CsPO2H2(1 0 0) surface (space group Pnma), slab thickness = 12.7 Å | rSCAN (remark: doubtful: it includes the strain energy of another functional's geometry) | specific surface energy 0.15 J/m^2